DFT results

Q: What does RPBE on rescaled PBEsol geometries give for the (210) face of molybdenum (No. 229) (stepped surface with (110) terraces, unreconstructed) (remark: not checked against measurements)?
A: The work function φ is 3.9 eV.
As measured, Mo (bcc, Im-3m) has a work function of 4.6 eV.

Q: What does r2SCAN+rVV10 give for Cu(111) under 1.5% of biaxial compression?
A: The work function φ is 5.0 eV.